Simulation summary

| formula | symmetry | functional | remark | E<sub>f</sub> [eV per atom] | measured |
|---|---|---|---|---|---|
| orthorhombic Ni<sub>2</sub>Nb | Cmcm | DFT (LDA) | doubtful: it includes the strain energy of another functional's geometry | -0.25 | - |
| monoclinic Au<sub>2</sub>LiNaF<sub>8</sub> | C2/m | rSCAN | doubtful: it includes the strain energy of another functional's geometry | -1.81 | - |
| monoclinic Sc<sub>3</sub>Na<sub>2</sub>RbSe<sub>6</sub> | Cm | DFT (r2SCAN) | - | -1.80 | - |
| hexagonal Hf<sub>2</sub>CSe | P6<sub>3</sub>/mmc | DFT (r2SCAN) | - | -1.34 | - |
| orthorhombic HgCa<sub>2</sub>F<sub>6</sub> | Immm | PET-MAD-S 1.6 (machine-learned potential) | - | -3.39 | - |
| BiPSe2I2 | Pm | PBEsol+D3 | - | -0.37 | - |
| orthorhombic WNb<sub>2</sub>TiN<sub>4</sub> | Pmm2 | hybrid DFT (HSE06) | - | -1.13 | - |
| orthorhombic Pt<sub>2</sub>ScLa | Amm2 | PET-MAD-S 1.6 (machine-learned potential) | - | -1.22 | - |
| Ca3Sc4O9 | R-3 | hybrid DFT (HSE06) | - | -3.38 | - |
| cubic PtIrNb<sub>6</sub> | Pm-3 | hybrid DFT (HSE06) | - | -0.53 | - |
| monoclinic Al<sub>2</sub>AuPdTa<sub>2</sub> | C2/m | DFT (r2SCAN) | - | -0.39 | - |
| rhombohedral GaIn<sub>4</sub>N<sub>2</sub>Sb<sub>3</sub> | R3m | hybrid DFT (HSE06) | - | 0.23 | - |
| tetragonal LiY<sub>2</sub>Si<sub>2</sub> | P4/mbm | DFT-PBEsol | - | -0.71 | - |
| orthorhombic VK<sub>2</sub>Br<sub>3</sub>F | Immm | r2SCAN+D3(BJ)-ATM | not the ground state | -2.14 | - |
| ZrTaMo2 | Fm-3m | DFT-PBEsol | - | -0.05 | - |
| orthorhombic TaIn<sub>2</sub>AsO<sub>8</sub> | Cmmm | N12 | doubtful: it includes the strain energy of another functional's geometry | -1.76 | - |
| hexagonal Ru<sub>3</sub>Ta<sub>4</sub> | P6/mmm | DFT-PBEsol | - | -0.14 | - |
| trigonal Cs<sub>6</sub>OS<sub>2</sub> | P-3m1 | DFT (r2SCAN) | - | -1.17 | - |
| TiMo4AlC2 | P-6m2 | TM | - | -0.16 | - |
| hexagonal GaNiMo | P-62m | MS-B86bl | doubtful: it includes the strain energy of another functional's geometry | -0.07 | - |
| orthorhombic GaAgZr<sub>2</sub> | Pmm2 | hybrid DFT (HSE06) | doubtful: it includes the strain energy of another functional's geometry | -0.28 | - |
| cubic Ag<sub>5</sub>Ca | F-43m | SCAN | doubtful: it includes the strain energy of another functional's geometry | -0.17 | - |
| tetragonal BiSn<sub>3</sub>Cd<sub>2</sub>Au<sub>4</sub>Sb<sub>2</sub> | I-42m | MACE-MPA-0 (machine-learned potential) | - | -0.12 | - |
| monoclinic Ag<sub>2</sub>Pd<sub>5</sub>Ni | P2/m | hybrid DFT (HSE06) | - | -0.16 | - |
| Ga2AsN | Cm | r2SCAN+rVV10 | - | -0.37 | - |
| MgC2 | P42/mnm | r2SCAN+rVV10 | - | 0.26 | formation enthalpy = 20 kcal/mol (298 K) |
| tetragonal anhydrous magnesium sulfate | I4<sub>1</sub>/amd | DFT (r2SCAN) | - | -2.10 | MgSO4 (orthorhombic): formation enthalpy = -1278.2 kJ/mol (298 K) |
| tetragonal ZnRh<sub>3</sub>W<sub>2</sub> | P4/mmm | DFT (LDA) | - | -0.33 | - |
| cubic SnAgCa<sub>2</sub> | Fm-3m | DFT-PBEsol | - | -0.55 | - |
| KIrS2 | P-3m1 | DFT-PBEsol | - | -0.77 | - |
| orthorhombic Al<sub>2</sub>GaP<sub>3</sub> | Cmc2<sub>1</sub> | DFT (r2SCAN) | - | -0.67 | - |
| monoclinic AgIrLa<sub>2</sub> | P2<sub>1</sub>/m | DFT-PBEsol | - | -0.51 | - |